Simulation summary

Formula, Case, Method, Remark, Result
dissociation step *CHCHO → *HCO + *CH on the (100) facet of Rh, -, harmonic transition-state theory on optB88-vdW//rev-vdW-DF2, the same calculation in rev-vdW-DF2 missed its lab check on barriers, log10 of the rate constant of the forward reaction in s⁻¹ at 200 °C 1.2; log10 of the rate constant of the forward reaction in s⁻¹ at 300 °C 3.4; log10 of the rate constant of the forward reaction in s⁻¹ at 400 °C 4.9; base-10 logarithm of the per-site reverse rate constant in s⁻¹ at 300 °C and unit coverages -2.6
the reaction cyclo[C(O)CCH2CHCCCH2CH2]* → cyclo[CCCH2CH2CCCH2CH]* + O* on Ir(100), -, harmonic transition-state theory on rev-vdW-DF2, this method missed its lab check on barriers, log10 of the rate constant of the forward reaction in s⁻¹ at 200 °C -0.7; log10 of the rate constant of the forward reaction in s⁻¹ at 300 °C 1.8; log10 of the rate constant of the forward reaction in s⁻¹ at 400 °C 3.5; base-10 logarithm of the per-site reverse rate constant in s⁻¹ at 300 °C and unit coverages 2.0
elementary step C2H5* → CH3* + CH2* on RuAl(110) with mixed Al/Ru termination, -, harmonic transition-state theory on RPBE//rev-vdW-DF2, -, log10 of the rate constant of the forward reaction in s⁻¹ at 200 °C 2.2; log10 of the rate constant of the forward reaction in s⁻¹ at 300 °C 4.2; log10 of the rate constant of the forward reaction in s⁻¹ at 400 °C 5.6; base-10 logarithm of the per-site reverse rate constant in s⁻¹ at 300 °C and unit coverages 4.4
reaction Mo((CH3)3CN)2(N(CH3)2)2* → Mo((CH3)3CN)2(N(CH3)2)* + N(CH3)2* on Si-terminated tetragonal MoSi2(112) precovered with 4.8 H per nm², 1.65 nm² of surface per periodic cell, harmonic transition-state theory on r2SCAN+rVV10//rev-vdW-DF2, "the same calculation in rev-vdW-DF2 missed its lab check on clean surfaces' barriers; may be too fast, as any rise to the separated fragments isn't counted", "log10 of the rate constant of the forward reaction in s⁻¹ at 200 °C 10.1; log10 of the rate constant of the forward reaction in s⁻¹ at 300 °C 10.7; log10 of the rate constant of the forward reaction in s⁻¹ at 400 °C 11.1; log10 of the reactive sticking coefficient at 300 °C, neglecting site blocking by the layer 0.0"
elementary step MoOCl3* + B* ⟶ MoOCl2* + BCl* on B-precovered Mo(110) at 23.2 B per nm², 1.12 nm² of surface per periodic cell, harmonic transition-state theory on rev-vdW-DF2, "this method missed its lab check on clean surfaces' barriers; may be too fast, as any rise to the separated fragments isn't counted", "common logarithm of the rate constant of the forward reaction in s⁻¹ per site, at 200 °C and unit coverages 4.2; common logarithm of the rate constant of the forward reaction in s⁻¹ per site, at 300 °C and unit coverages 5.8; common logarithm of the rate constant of the forward reaction in s⁻¹ per site, at 400 °C and unit coverages 6.9"
SiH3CH3* → SiH2CH3* + H* on NiSi(111) (Ni/Si-terminated) with 1.9 nm⁻² of preadsorbed acetylacetonate, "1.54 nm² cell, acac: acetylacetonate", harmonic transition-state theory on r2SCAN+rVV10//rev-vdW-DF2, the same calculation in rev-vdW-DF2 missed its lab check on clean surfaces' barriers, "log10 of the rate constant of the forward reaction in s⁻¹ at 200 °C 10.1; log10 of the rate constant of the forward reaction in s⁻¹ at 300 °C 10.4; log10 of the rate constant of the forward reaction in s⁻¹ at 400 °C 10.6; base-10 logarithm of the per-site reverse rate constant in s⁻¹ at 300 °C and unit coverages 0.6; log10 of the reactive sticking coefficient at 300 °C, neglecting site blocking by the layer -1.4"
the reaction AlH(CH3)2* → Al(CH3)2* + H* on Al/Sc-terminated Al3Sc(111) precovered with 2.5 (MeCp) per nm², 2.03 nm² cell, harmonic transition-state theory on r2SCAN+rVV10//rev-vdW-DF2, "the same calculation in rev-vdW-DF2 missed its lab check on clean surfaces' barriers; the surface itself rearranges; the layer rearranges into a higher form than its reference, and a lower one may exist; may include a further rebuilding of the surface", "log10 of the rate constant of the forward reaction in s⁻¹ at 200 °C 10.5; log10 of the rate constant of the forward reaction in s⁻¹ at 300 °C 10.9; log10 of the rate constant of the forward reaction in s⁻¹ at 400 °C 11.2; base-10 logarithm of the per-site reverse rate constant in s⁻¹ at 300 °C and unit coverages 9.2; log10 of the reactive sticking coefficient at 300 °C, neglecting site blocking by the layer 0.0"
HCOOH(a) → HCOO(a) + H(a) on Ru(10-15) precovered with 2.2 trimethylenemethane/nm², "1.35 nm² cell, tmm: trimethylenemethane", harmonic transition-state theory on rev-vdW-DF2, "this method missed its lab check on clean surfaces' barriers; the layer rearranges into a lower form than its reference; an adsorbed state may be short-lived; the layer has a lower arrangement that the search missed; the barrier may be too high, as the path starts above the reactants' lowest state; counts from the reactant's rearranged layer; the top may be too high, as its layer is in a higher form than the reactant's; the search may have missed a lower arrangement of the layer", log10 of the rate constant of the forward reaction in s⁻¹ at 200 °C 7.9; log10 of the rate constant of the forward reaction in s⁻¹ at 300 °C 8.9; log10 of the rate constant of the forward reaction in s⁻¹ at 400 °C 9.7
the reaction Al(CH3)2Cl* → Al(CH3)2* + Cl* on Al/Co-terminated CoAl(110) precovered with 6.6 Cl per nm², 0.91 nm² cell, harmonic transition-state theory on r2SCAN+rVV10//rev-vdW-DF2, "the same calculation in rev-vdW-DF2 missed its lab check on clean surfaces' barriers; the energy of spin polarization is rev-vdW-DF2's; an adsorbed state may be short-lived; the program warned about an electronic state; the layer rearranges into a higher form than its reference, and a lower one may exist; no saddle, and the path may rise further; the slab's lower magnetic state isn't used; may be too fast, as any rise to the separated fragments isn't counted", log10 of the rate constant of the forward reaction in s⁻¹ at 200 °C 6.5; log10 of the rate constant of the forward reaction in s⁻¹ at 300 °C 7.6; log10 of the rate constant of the forward reaction in s⁻¹ at 400 °C 8.3
the reaction SiH4* + Br* → SiH3* + HBr* on Si-terminated Mo5Si3(110), -, harmonic transition-state theory on rev-vdW-DF2, this method missed its lab check on barriers, "common logarithm of the rate constant of the forward reaction in s⁻¹ per site, at 200 °C and unit coverages -5.1; common logarithm of the rate constant of the forward reaction in s⁻¹ per site, at 300 °C and unit coverages -1.8; common logarithm of the rate constant of the forward reaction in s⁻¹ per site, at 400 °C and unit coverages 0.5; base-10 logarithm of the per-site reverse rate constant in s⁻¹ at 300 °C and unit coverages 8.1"
the reaction Al(CH3CH(CH2)CH3)2(iPr-amd)* → Al(CH3CH(CH2)CH3)2* + iPr-amd* on Al/Cu-terminated θ-CuAl2(101), "iPr-amd: N,N'-diisopropylacetamidinate", harmonic transition-state theory on RPBE//rev-vdW-DF2, "the surface itself rearranges; the reactant is unbound in this method, so this means little", log10 of the rate constant of the forward reaction in s⁻¹ at 200 °C 10.2; log10 of the rate constant of the forward reaction in s⁻¹ at 300 °C 10.8; log10 of the rate constant of the forward reaction in s⁻¹ at 400 °C 11.2
the reaction Al(N(CH3)2)I2* → AlI2* + N(CH3)2* on Al/Cu-terminated η2-CuAl(001) (axes b < c < a), -, harmonic transition-state theory on r2SCAN+rVV10//rev-vdW-DF2, the same calculation in rev-vdW-DF2 missed its lab check on barriers; the saddle has no imaginary mode on a rigid slab, log10 of the rate constant of the forward reaction in s⁻¹ at 200 °C 1.8; log10 of the rate constant of the forward reaction in s⁻¹ at 300 °C 3.9; log10 of the rate constant of the forward reaction in s⁻¹ at 400 °C 5.4; base-10 logarithm of the per-site reverse rate constant in s⁻¹ at 300 °C and unit coverages 8.8; log₁₀ of the surface reaction probability per collision from the gas phase at 300 °C 0.0